Simulation summary

r2SCAN predicts that KMn2As2 [I4/mmm] has a volume of 23 Å³/atom.
r2SCAN+D4 predicts that C5H8O4Se2 [P1, #1] has a volume of 12 Å³/atom.